First-principles data

formula & space group & case & lab value & method & remark & result \\
\hline
YNbO4 & P21 & - & - & DFT (PBE) & - & hole eff. mass (directional harmonic avg.) 2.009 m0; VRH shear modulus G 71.14 GPa; Young's modulus (Voigt–Reuss–Hill average) 181.4 GPa \\
Mg3ZnSn2Si2N8 & C2 & - & - & vdW-DF2 & doubtful & hole eff. mass (directional harmonic avg.) 1.175 m0 \\
In3GaAlP4As & Cm & - & - & DFT (PBEsol) & - & hole eff. mass (directional harmonic avg.) 0.169 m0; ΔE_mix vs. Cm Ga4AlP4As and Cm In4AlP4As 8.236 meV atom⁻¹ \\
ordered Cd0.5Zn0.5Se0.25Te0.75 & Pmm2 & - & - & WC & - & hole eff. mass (directional harmonic avg.) 0.158 m0 \\
4H-SnS2 & P63mc & - & - & PBE+D3(BJ) & - & hole eff. mass (directional harmonic avg.) 0.911 m0 \\
alpha-As2Te3 & - & - & hole mass 0.5 m_e & PBE+D3(BJ) & - & hole eff. mass (directional harmonic avg.) 0.152 m0 \\
ordered GaSb0.5As0.25P0.25 & P-42m & - & - & r2SCAN meta-GGA & - & hole eff. mass (directional harmonic avg.) 0.083 m0; max. Γ phonon freq. (computed cell) 320.1 cm-1; ΔE_mix vs. P-43m Ga4As3P and P-43m Ga4Sb3P 21.39 meV atom⁻¹ \\
Sc5InN6 & C2/m & - & - & DFT (PBEsol) & - & hole eff. mass (directional harmonic avg.) 0.354 m0; VRH shear modulus G 146.1 GPa; Young's modulus (Voigt–Reuss–Hill average) 354.7 GPa; isotropic Poisson ratio (VRH) 0.214; longitudinal sound speed in the polycrystalline material 8.848 km/s \\
ordered Na2MgSe0.5S1.5 & Fmm2 & - & - & DFT (PBEsol) & doubtful & hole eff. mass (directional harmonic avg.) 1.173 m0 \\
Ga2LuScO6 & Cm & - & - & WC & doubtful & hole eff. mass (directional harmonic avg.) 1.610 m0 \\
ScInAlGaO6 & R3 & - & - & DFT (PBEsol) & - & hole eff. mass (directional harmonic avg.) 1.709 m0; VRH shear modulus G 85.43 GPa; Young's modulus (Voigt–Reuss–Hill average) 221.9 GPa; elastic tensor component C11 348.2 GPa; elastic tensor component C12 168.6 GPa; elastic tensor component C13 105.4 GPa \\
Ge2SnN4 & Pm & - & - & PBE+D3(BJ) & doubtful & hole eff. mass (directional harmonic avg.) 3.200 m0 \\
MoSSe & Cm & sheet, number of layers: 1 & - & r2SCAN+D3(BJ) & doubtful & hole eff. mass (directional harmonic avg.) 0.586 m0 \\
PtS2 & P-3m1 & - & - & r2SCAN+rVV10 & doubtful: it relaxed to a cell whose proportions differ from the given one's by over 8% & hole eff. mass (directional harmonic avg.) 1.230 m0 \\
ordered Sc1.5Al0.5YN3 & C2 & - & - & r2SCAN meta-GGA & - & hole eff. mass (directional harmonic avg.) 0.427 m0; VRH shear modulus G 116.8 GPa; Young's modulus (Voigt–Reuss–Hill average) 286.0 GPa; max. Γ phonon freq. (computed cell) 644.2 cm-1 \\
Cs2KScH6 & Fm-3m & - & - & DFT (PBEsol) & - & hole eff. mass (directional harmonic avg.) 1.118 m0 \\
3R-MoS2 & R3m & sheet, 2 layers thick & - & DFT-LDA & - & hole eff. mass (directional harmonic avg.) 0.882 m0 \\
ordered AlAs0.25P0.75 & P-43m & - & - & PBE+D3(BJ) & - & hole eff. mass (directional harmonic avg.) 0.321 m0; VRH shear modulus G 46.72 GPa; Young's modulus (Voigt–Reuss–Hill average) 118.2 GPa; max. Γ phonon freq. (computed cell) 434.8 cm-1; ΔE_mix vs. F-43m AlP and F-43m AlAs 6.562 meV atom⁻¹; isotropic Poisson ratio (VRH) 0.265 \\
GeCSi2O8 & C2 & - & - & DFT (PBE) & - & hole eff. mass (directional harmonic avg.) 2.790 m0; ΔE_mix vs. C2221 GeSiO4 and C2221 CSiO4 27.96 meV atom⁻¹ \\
Mg2CdZn3O6 & C2 & - & - & DFT (PBE) & - & hole eff. mass (directional harmonic avg.) 0.660 m0; VRH shear modulus G 37.55 GPa; Young's modulus (Voigt–Reuss–Hill average) 101.7 GPa; max. Γ phonon freq. (computed cell) 528.0 cm-1; ΔE_mix vs. P-4m2 CdZnO2 and P-4m2 MgZnO2 3.357 meV atom⁻¹; isotropic Poisson ratio (VRH) 0.354 \\
ordered Al0.5Ga0.5Cl3 & C2 & - & - & PBE+D3(BJ) & - & hole eff. mass (directional harmonic avg.) 1.714 m0 \\
BaPbSr2Sn4O12 & P4/mmm & - & - & DFT-LDA & doubtful & hole eff. mass (directional harmonic avg.) 1.117 m0 \\
Nb3SbO10 & Cm & - & - & DFT (PBEsol) & doubtful & hole eff. mass (directional harmonic avg.) 1.556 m0 \\
ordered LiZnSb0.5P0.5 & P-4m2 & - & - & PBEsol+D3(BJ) & doubtful: the gap is so narrow that the bands may be inverted & hole eff. mass (directional harmonic avg.) 0.140 m0 \\